Compound  Symmetry  System  Method  Remark  Result
Ru  P6₃/mmc, no. 194  compressive loading in the [10-10] direction, uniaxial stress state  DFT (r2SCAN)  -  lowest phonon frequency at 8% compressive strain (small-supercell wavevectors, translational modes excluded, negative if imaginary) 2.92 THz; lowest phonon frequency at 10% compressive strain (small-supercell wavevectors, translational modes excluded, negative if imaginary) 0.53 THz
Al  Fm-3m  in uniaxial strain normal to (111), lateral lattice held  DFT (r2SCAN)  past the first instability in r2SCAN  lowest vibrational frequency of a small supercell strained 18% in tension (rigid translations removed, imaginary shown as negative) -1.05 THz